[HSE06] Ge4RuP4 (P1, no. 1): V/N = 18 Å³ per atom
[PBEsol] Ti2Ta2C3 (P-1): V/N = 12 Å³ per atom